- Pd$_{2}$NiGe$_{4}$ in R$\bar{3}$m, (11$\bar{2}$0) face, 9.6 Å thin film: optPBE-vdW electronic DOS in a window of about ±0.2 eV centered on the Fermi energy 0.475 states/eV per atom
- Pd$_{6}$AuSb$_{2}$ in C2/m: rev-vdW-DF2 electronic DOS in a window of about ±0.2 eV centered on the Fermi energy 0.463 states/eV per atom
- Sc$_{2}$Ti$_{2}$Sn$_{2}$O in I4/mmm, (1 0 0) face, 10.3 Å thin film: HISS electronic DOS in a window of about ±0.2 eV centered on the Fermi energy 0.596 states/eV per atom
- Sc4Ir2Rh in R-3m: HSE06 electronic DOS in a window of about ±0.2 eV centered on the Fermi energy 0.525 states/eV per atom
- HfTaVC$_{2}$ in R3m, (11$\bar{2}$0) face, 9.3 Å thin film: r2SCAN+D3(BJ)-ATM electronic DOS in a window of about ±0.2 eV centered on the Fermi energy 0.445 states/eV per atom
- NbAu$_{2}$ in P6/mmm: HISS electronic DOS in a window of about ±0.2 eV centered on the Fermi energy 0.215 states/eV per atom, average Fermi velocity 8.224 10⁵ m/s
- Pd$_{2}$B in Pnnm, (1 1 0) face, 13.8 Å thin film: HSE06 electronic DOS in a window of about ±0.2 eV centered on the Fermi energy 0.224 states/eV per atom
- HfTiCu$_{3}$ in P4/nmm, (1 0 0) face, 4.8 Å thin film: LDA electronic DOS in a window of about ±0.2 eV centered on the Fermi energy 0.997 states/eV per atom